Within HSE06 hybrid DFT, antisite Te on the Ta sublattice (Te_Ta) in Ta6O19Te2 [P6_3/m] is found to have a (-1/+1) thermodynamic transition level above the valence band edge of 2.51 eV and a (-1/+1) thermodynamic transition level below the conduction band edge of 1.82 eV.
Within HSE06 hybrid DFT, the (10-14) ScInB2O6 surface [R-3] (terminated by 2 O, with ScInB2O2 beneath, from the bulk band edges) is found to have an E_vac − E_CBM of 2.4 eV.
the (100) Nb5Sr5O17 surface [Pnnm] (terminated by O (out of 5 O), with 4 O (out of 5 O) and O beneath) was studied in r2SCAN meta-GGA, where its Δz of surface O (positive away from the slab center) equals -0.06 Å.
Within HSE06 hybrid DFT, a germanium–oxygen divacancy (V_Ge–V_O) in rutile GeO2 (remark: v_Ge–v_O(+2) can rearrange into a lower defect; the host may rearrange around v_Ge–v_O(+2); a lower state of v_Ge–v_O(+2) may be missing; v_Ge–v_O can rearrange into a lower defect) is found to have a net spin moment at charge +2 of 2 Bohr magnetons.
A Mg-on-Zr substitution (Mg_Zr) in m-ZrO2 was studied in HSE06 hybrid DFT (remark: the host may rearrange around Mg_Zr(+1)), where its (0/+1) thermodynamic transition level above the valence band edge equals 0.66 eV and its (0/+1) thermodynamic transition level below the conduction band edge equals 4.55 eV.
Within r²SCAN+rVV10, the (11-24) AuCuBa2Sb2 surface [P-6m2] (AuCuBa2Sb2-terminated, with AuCuBa2Sb2 beneath) is found to have a surface energy σ of 0.7 J/m².
the (010) AlLiCl4 surface [P2_1/c] (Li-terminated, with Cl beneath, from the bulk band edges) was studied in HSE06 hybrid DFT, where its E_vac − E_CBM equals 1.9 eV.
The (211) surface of cubic BaBiO3 [Fm-3m] (ending in half a plane of BaBiO over 2 O) was studied in r2SCAN meta-GGA, where its average surface formation energy equals 0.73 J/m² and its mean surface stress (f_xx + f_yy)/2 (tension positive) equals 1.1 N/m.
Within r2SCAN meta-GGA, a self-trapped hole polaron in SnMgAg2S4 [I-4] (remark: no self-trapped carrier was found) is found to have an E_ST of 0.00 eV.
Within r2SCAN meta-GGA, the (0001) InN surface (N-terminated, with In beneath) is found to have a vacuum work function of 6.1 eV.
Cr at infinite dilution in rutile-type IrO2 was studied in r2SCAN meta-GGA (remark: it replaces Ir; with a chemical potential of -0.65 eV for the replaced atom), where its solution energy relative to the elemental solute equals -4.45 eV.
A random substitutional alloy of Zr(Zn1−xVx)2 (x = 0.25) [Fd-3m] was studied in r2SCAN meta-GGA, where its energy of mixing equals 25.4 meV atom⁻¹, its ΔH_mix/[x(1 − x)] equals 0.203 eV per shared site, its theoretical density equals 7.07 g/cm^3 and its relative volume deviation from Vegard's law equals 0.3 %.
Within r²SCAN+rVV10, the (20-1) Ta2CrSe6 surface [C2/m] (terminated by 3 Se, with CrTa2 beneath) is found to have an E_cleav of 21.4 meV Å⁻² and a mean tensile surface stress (τ_11 + τ_22)/2 of 0.0 N/m.
Sn vacancy in inverse spinel Zn2SnO4 [Imma] (in the growth that favours it most) was studied in r²SCAN with HSE06 band edges (remark: further charges may be stable), where its ΔE_f(q = +1) with the Fermi energy at the VBM equals 5.83 eV, its ΔE_f(q = 0) with the Fermi energy at the VBM equals 6.53 eV, its ΔE_f(q = -1) with the Fermi energy at the VBM equals 7.70 eV, its ΔE_f(q = -2) with the Fermi energy at the VBM equals 8.97 eV, its ΔE_f(q = -3) with the Fermi energy at the VBM equals 11.06 eV and its ΔE_f(q = -4) with the Fermi energy at the VBM equals 13.72 eV.
Within r²SCAN+rVV10 with HSE06 band edges, a H interstitial defect (H_i) in HgBaSe2 [Pmc2_1] is found to have a (-1/+1) thermodynamic transition level above the valence band edge of 1.21 eV and a (-1/+1) thermodynamic transition level below the conduction band edge of 0.36 eV.
Within r2SCAN meta-GGA, the (001) arsenopyrite FeAsS surface (As-terminated, with S beneath, from the bulk band edges) is found to have an E_vac − E_CBM of 4.4 eV.
Within r2SCAN meta-GGA, the (100) Ag2Ca3Sr2 surface [C2/m] (Ca-terminated, with Ca and SrAg beneath) is found to have a vacuum work function of 2.8 eV.
the (10-10) Fe6ZrP4 surface [P-6m2] (Fe-terminated, with 2 Fe beneath) was studied in r2SCAN meta-GGA, where its vacuum work function equals 4.2 eV.
The (100) surface of MgIr2O6 [P42/mnm] (ending in 3 O over MgIr2) was studied in r2SCAN meta-GGA, where its surface energy σ equals 1.8 J/m².
Within r2SCAN meta-GGA, a pair made of a Si-on-Zn substitution and a Sn-on-Zn substitution (Si_Zn–Sn_Zn) in ZnO (remark: Si_Zn–Sn_Zn(+4) may not be converged) is found to have a (+2/+4) thermodynamic transition level above the valence band edge of 0.54 eV.
A Nb-on-Th substitution (Nb_Th) in ThCl4 [I4_1/amd] (in the growth environment that most promotes this defect) was studied in r²SCAN+rVV10 with HSE06 band edges (remark: further charges may be stable), where its ΔE_f(q = +1) with the Fermi energy at the VBM equals -0.63 eV, its ΔE_f(q = 0) with the Fermi energy at the VBM equals 1.47 eV, its ΔE_f(q = -1) with the Fermi energy at the VBM equals 4.38 eV and its ΔE_f(q = -2) with the Fermi energy at the VBM equals 8.49 eV.
the (001) Sn4Rh2La surface [Pnma] (Sn-terminated, with Rh (out of RhSn), a half layer of La, Sn (out of RhSn), Sn, Sn and 2 Rh beneath) was studied in r2SCAN meta-GGA, where its Δz of surface Sn (positive away from the slab center) equals -0.14 Å.
Within r²SCAN+rVV10 with HSE06 band edges, a Pr-on-Cd substitution (Pr_Cd) in CdCu2GeTe2Se2 [Fmm2] (remark: 4f levels left out) is found to have a (0/+1) thermodynamic transition level above the valence band edge of 0.59 eV and a (0/+1) thermodynamic transition level below the conduction band edge of 0.02 eV.
Within r²SCAN+rVV10 with HSE06 band edges, a H interstitial defect (H_i) in CdS [P6_3mc] (in the growth environment that most promotes this defect) is found to have a ΔE_f(q = +1) with the Fermi energy at the VBM of 0.18 eV and a ΔE_f(q = -1) with the Fermi energy at the VBM of 4.07 eV.
Within HSE06 hybrid DFT, a pair made of a N-on-As substitution and an O-on-As substitution (N_As–O_As) in GaAs is found to have a pair binding energy (energy released on pairing) for (N_As-O_As)⁺¹ from N_As⁰ + O_As⁺¹ of 0.23 eV.
Within r²SCAN+rVV10 with HSE06 band edges, N on Se's site in NaDySe2 [R-3m] (remark: further charges may be stable; 4f levels left out) is found to have a (-1/0) thermodynamic transition level above the valence band edge of 0.34 eV and a (-1/0) thermodynamic transition level below the conduction band edge of 2.28 eV.
A Mg-on-Sc substitution (Mg_Sc) in B-type Sc2O3 (crystallographic site 4i, (x, y, z) = (0.47, 0, 0.18)) was studied in DD-RSH-CAM (remark: further charges may be stable), where its (-1/+1) thermodynamic transition level above the valence band edge equals 1.51 eV and its (-1/+1) thermodynamic transition level below the conduction band edge equals 4.91 eV.
A Pb-on-Bi substitution (Pb_Bi) in BiSb3Se6 [P2_1/m] was studied in DD-RSH-CAM (remark: further charges may be stable), where its (-1/+1) thermodynamic transition level above the valence band edge equals 0.01 eV and its (-1/+1) thermodynamic transition level below the conduction band edge equals 0.75 eV.
A vacancy on the Hf sublattice (V_Hf) in Zr2HfCa3N6 [C2/m] (in the growth environment that most promotes this defect) was studied in r²SCAN with HSE06 band edges (remark: further charges may be stable), where its defect formation enthalpy with the Fermi energy at midgap equals 6.39 eV.
The (110) surface of antiperovskite MgCo3C [Pm-3m] (ending in MgCoC over 2 Co) was studied in r2SCAN meta-GGA, where its vacuum work function equals 3.7 eV.
Within HSE06 hybrid DFT, a pair made of a Mg-on-Hf substitution and a Zr-on-Hf substitution (Mg_Hf–Zr_Hf) in monoclinic HfO2 (remark: the host may rearrange around Mg_Hf–Zr_Hf(+1); a lower state of Mg_Hf–Zr_Hf(+1) may be missing) is found to have a (0/+1) thermodynamic transition level above the valence band edge of 0.79 eV and a (0/+1) thermodynamic transition level below the conduction band edge of 4.89 eV.
the (01-1) V6Fe4Cu3O24 surface [P1] (O-terminated, with a half layer of Cu2O2 and VO2 beneath, from the bulk band edges) was studied in HSE06 hybrid DFT, where its E_vac − E_CBM equals 4.7 eV.